{"compound": "MnPd2In", "space_group": "Fm-3m", "system": "+2% biaxial strain in the (001) plane", "method": "r2SCAN", "average of the two in-plane principal stresses (tension taken as positive) [GPa]": 1.454}
{"compound": "Ge2Cd2SeTe3", "space_group": "P3m1", "method": "HSE06", "calculated Eg [eV]": 0.00}